| Compound | System | Theory | Remark | ΔE_B(O 1s, initial state) with respect to the pristine-film O average [eV] | O 1s binding energy shift in the initial-state approximation, relative to the same atom without the defect [eV] |
|---|---|---|---|---|---|
| amorphous form of InGaZnO4 | O atom (bonded to 2 In, 1 Ga and 1 Zn; to 3 In and 1 Ga without the defect; 2.97 Å from the defect) at an O vacancy holding one H (charge +1; as H on metal; the missing O was bonded to 1 In, 2 Ga and 1 Zn; nearest metals Zn at 2.0 Å, Ga at 2.2 Å, In at 2.3 Å, Zn at 3.3 Å and Ga at 3.4 Å) | r2SCAN | not checked against measurements; a learned potential made the glass; includes a lasting rearrangement of the glass; without the cell's charged background, about 0.2 eV higher per unit of positive charge; with the core hole its sign may differ | -0.06 | -0.11 |